Relaxed structures from a DFT study of Al on Ge's site next to interstitial Li in Ge (Fd-3m); at the measured lattice

They can include metastable forms, forms that only their symmetry keeps from distorting, and reference structures, such as a clean host or a free molecule. Many lattices were held, and may come from another functional. Learned potentials proposed many of the starting structures, and made any amorphous part.

A supercell with the defect (1 Al, 215 Ge and 1 Li atoms), relaxed in r2SCAN:
217
Lattice="-16.9712 0.0001 0 -0.0001 16.9732 0 0 0 -16.9735" pbc="T T T"
Ge -16.247 0.725 -16.266
Ge -10.607 0.707 -16.264
Ge -4.946 0.694 -16.269
Ge -13.429 3.542 -16.262
Ge -7.778 3.532 -16.263
Ge -2.121 3.532 -16.264
Ge -16.264 6.364 -16.264
Ge -10.617 6.355 -16.261
Ge -4.95 6.361 -16.267
Ge -13.439 9.194 -16.263
Ge -2.118 9.205 -16.262
Ge -16.277 12.027 -16.269
Ge -10.611 12.023 -16.267
Ge -4.94 12.032 -16.276
Ge -13.439 14.852 -16.264
Ge -7.767 14.855 -16.262
Ge -7.824 9.149 -16.232
Ge -2.068 14.905 -16.207
Ge -12.018 2.124 -14.851
Ge -6.358 2.115 -14.858
Ge -9.192 4.948 -14.851
Ge -14.848 4.953 -14.85
Ge -3.532 4.95 -14.852
Ge -12.024 7.78 -14.851
Ge -0.707 7.782 -14.854
Ge -14.856 10.615 -14.858
Ge -3.552 10.608 -14.855
Ge -12.022 13.44 -14.852
Ge -6.365 13.42 -14.856
Ge -9.19 16.266 -14.854
Ge -0.701 2.125 -14.848
Ge -6.356 7.77 -14.839
Ge -9.202 10.616 -14.839
Ge -0.684 13.455 -14.831
Ge -14.846 16.272 -14.848
Ge -3.517 16.289 -14.831
Ge -2.125 12.026 -13.451
Ge -4.946 14.848 -13.451
Ge -13.433 0.709 -13.434
Ge -7.776 0.706 -13.438
Ge -2.121 0.726 -13.417
Ge -16.262 3.539 -13.434
Ge -10.607 3.534 -13.435
Ge -4.95 3.533 -13.438
Ge -13.437 6.365 -13.435
Ge -7.782 6.358 -13.431
Ge -2.12 6.365 -13.437
Ge -16.266 9.196 -13.438
Ge -10.614 9.191 -13.431
Ge -4.944 9.19 -13.427
Ge -13.438 12.022 -13.438
Ge -7.782 12.029 -13.428
Ge -16.245 14.851 -13.417
Ge -10.607 14.853 -13.437
Ge -14.848 2.124 -12.022
Ge -9.189 2.121 -12.025
Ge -3.532 2.136 -12.012
Ge -6.362 4.947 -12.023
Ge -12.02 4.951 -12.024
Ge -0.704 4.954 -12.023
Ge -14.85 7.783 -12.025
Ge -9.193 7.779 -12.022
Ge -3.533 7.775 -12.019
Ge -12.025 10.61 -12.023
Ge -6.363 10.609 -12.024
Ge -0.711 10.615 -12.032
Ge -14.835 13.44 -12.012
Ge -9.197 13.439 -12.019
Ge -3.532 13.441 -12.031
Ge -12.018 16.269 -12.023
Ge -6.358 16.262 -12.032
Ge -0.701 16.272 -12.02
Ge -16.262 0.709 -10.604
Ge -10.606 0.709 -10.609
Ge -4.95 0.706 -10.611
Ge -13.436 3.536 -10.607
Ge -7.779 3.534 -10.609
Ge -2.118 3.543 -10.6
Ge -16.262 6.366 -10.609
Ge -10.608 6.364 -10.608
Ge -4.95 6.361 -10.608
Ge -13.437 9.193 -10.609
Ge -7.779 9.193 -10.61
Ge -2.119 9.194 -10.612
Ge -16.265 12.022 -10.611
Ge -10.611 12.023 -10.608
Ge -4.948 12.025 -10.614
Ge -13.429 14.855 -10.6
Ge -7.778 14.854 -10.612
Ge -2.12 14.853 -10.612
Ge -12.021 2.122 -9.195
Ge -6.362 2.124 -9.199
Ge -0.704 2.124 -9.192
Ge -9.193 4.95 -9.196
Ge -14.849 4.951 -9.195
Ge -3.536 4.951 -9.197
Ge -12.022 7.78 -9.196
Ge -6.365 7.778 -9.199
Ge -0.704 7.781 -9.198
Ge -14.848 10.61 -9.199
Ge -9.194 10.607 -9.199
Ge -3.533 10.611 -9.201
Ge -12.02 13.437 -9.197
Ge -6.362 13.439 -9.201
Ge -0.704 13.441 -9.198
Ge -14.848 16.269 -9.192
Ge -9.191 16.269 -9.198
Ge -3.532 16.269 -9.198
Ge -13.437 0.709 -7.777
Ge -7.781 0.713 -7.785
Ge -2.12 0.707 -7.778
Ge -16.262 3.534 -7.777
Ge -10.608 3.536 -7.78
Ge -4.95 3.538 -7.784
Ge -13.436 6.363 -7.78
Ge -7.779 6.363 -7.782
Ge -2.117 6.355 -7.788
Ge -16.259 9.191 -7.785
Ge -10.609 9.193 -7.782
Ge -4.95 9.193 -7.788
Ge -13.434 12.023 -7.784
Ge -7.779 12.023 -7.788
Ge -2.122 12.023 -7.784
Ge -16.264 14.853 -7.778
Ge -10.617 14.856 -7.788
Ge -4.949 14.851 -7.784
Ge -14.851 2.121 -6.363
Ge -9.193 2.124 -6.367
Ge -3.534 2.129 -6.373
Ge -12.022 4.949 -6.366
Ge -6.366 4.948 -6.369
Ge -0.705 4.948 -6.365
Ge -14.848 7.779 -6.367
Ge -9.197 7.775 -6.371
Ge -3.54 7.763 -6.383
Ge -12.024 10.607 -6.369
Ge -6.371 10.601 -6.373
Ge -0.693 10.616 -6.375
Ge -14.842 13.439 -6.373
Ge -9.209 13.432 -6.384
Ge -3.524 13.449 -6.368
Ge -12.024 16.268 -6.365
Ge -6.356 16.28 -6.375
Ge -0.708 16.265 -6.363
Ge -10.615 0.713 -4.952
Ge -4.944 0.719 -4.955
Ge -13.438 3.534 -4.95
Ge -7.78 3.534 -4.951
Ge -16.259 6.358 -4.952
Ge -10.61 6.362 -4.951
Ge -4.951 6.356 -4.951
Ge -2.089 9.149 -4.994
Ge -13.437 9.192 -4.951
Ge -7.785 9.187 -4.956
Ge -16.253 12.029 -4.955
Ge -10.615 12.022 -4.951
Ge -4.951 12.022 -4.971
Ge -7.824 14.885 -4.995
Ge -16.266 0.705 -4.946
Ge -2.119 3.532 -4.949
Ge -13.44 14.853 -4.949
Ge -2.119 14.854 -4.937
Ge -3.476 10.561 -3.586
Ge -6.412 13.498 -3.587
Ge -12.026 2.123 -3.536
Ge -6.364 2.123 -3.538
Ge -0.712 2.114 -3.53
Ge -14.848 4.946 -3.536
Ge -9.195 4.948 -3.539
Ge -3.534 4.946 -3.536
Ge -12.024 7.777 -3.539
Ge -6.371 7.773 -3.544
Ge -0.693 7.769 -3.53
Ge -14.848 10.608 -3.538
Ge -9.199 10.601 -3.545
Ge -12.026 13.439 -3.536
Ge -0.708 13.419 -3.539
Ge -14.858 16.261 -3.53
Ge -9.203 16.28 -3.53
Ge -3.554 16.266 -3.539
Ge -13.44 0.705 -2.12
Ge -7.785 0.718 -2.115
Ge -2.126 0.693 -2.116
Ge -16.266 3.532 -2.12
Ge -10.613 3.537 -2.121
Ge -4.949 3.53 -2.119
Ge -13.435 6.359 -2.121
Ge -7.78 6.356 -2.121
Ge -2.123 6.36 -2.12
Ge -16.253 9.188 -2.115
Ge -10.616 9.192 -2.121
Ge -4.953 9.176 -2.123
Ge -13.441 12.024 -2.119
Ge -7.797 12.02 -2.123
Li -4.924 12.05 -2.099
Ge -2.129 12.027 -2.112
Ge -16.278 14.847 -2.116
Ge -10.612 14.85 -2.12
Ge -4.945 14.845 -2.113
Ge -14.837 2.134 -0.705
Ge -9.199 2.129 -0.706
Ge -3.533 2.117 -0.706
Ge -12.022 4.95 -0.708
Ge -6.362 4.946 -0.707
Ge -0.705 4.949 -0.706
Ge -14.842 7.773 -0.706
Ge -9.21 7.763 -0.713
Ge -3.524 7.781 -0.698
Ge -12.025 10.61 -0.707
Ge -0.706 10.605 -0.725
Ge -14.854 13.44 -0.706
Ge -9.191 13.448 -0.698
Ge -12.022 16.268 -0.706
Ge -6.367 16.267 -0.725
Ge -0.687 16.286 -0.69
Ge -6.413 10.559 -0.646
Al -3.452 13.52 -0.632
